Simulation summary

CsPdO6Br [P312, No. 149], under biaxial strain of +1.5% in the (11-20) plane by HSE → lattice constant a 5.028 Å, cell length c 6.939 Å, density 4.592 g/cc, average nearest-neighbor distance 1.952 Å, shortest Pd–neighbor distance in the first coordination shell 1.977 Å, longest Pd–X distance (X = first-shell neighbor) 1.990 Å
zirconium silicon telluride, sheet by HSE03 → calculated bandgap energy 0.00 eV
Sr2Mo2CP2 [C2/m, No. 12], +2% equibiaxial strain in (100), other strain components zero by LDA → mean density of states in a window of roughly ±0.2 eV centred on EF 0.723 states/eV per atom
Ti6MoFe [I4/mmm, No. 139], +2.25% [001] uniaxial strain, lateral dimensions fixed by LDA → mean density of states in a window of roughly ±0.2 eV centred on EF 1.452 states/eV per atom
Ti4NiGaN2 [P-6m2, No. 187], [1-100] axis strained uniaxially by -1.5% by PET-OMat-S (machine-learned potential) → volume 12.4 Å³ per atom
double perovskite LiLa2RuO6, under biaxial strain of +2.4% in the (001) plane by GGA-PBEsol → magnetic moment 0.30 Bohr magnetons per atom
ordered RbTe0.75Se0.25 [Pm, No. 6], under biaxial strain of +1.5% in the (001) plane by HSE → calculated minimum direct band gap 1.845 eV, directionally averaged hole effective mass (harmonic mean) 0.707 m0, energy relative to the unstrained structure 0.868 meV atom⁻¹, average in-plane normal stress (+ tensile, − compressive) 0.267 GPa
Au2CdPbS4 [Pmn21, No. 31] by PET-OMat-S (machine-learned potential) → minimum optical phonon frequency ω_min at the Γ point (imaginary modes negative) 25.65 cm^-1
TiNbMo6 [P4/mmm, No. 123] by r²SCAN → mean density of states in a window of roughly ±0.2 eV centred on EF 0.580 states/eV per atom
CsCuZnSe2 [Cmme, No. 67] by MACE-MPA-0 (machine-learned potential) → compression modulus 17 GPa
Al3PtAu2 [P4/mmm, No. 123] by LDA → mean density of states in a window of roughly ±0.2 eV centred on EF 0.272 states/eV per atom
C4H6 [C2/m] by PBEsol+D3(BJ) → average electron effective mass 0.68 m0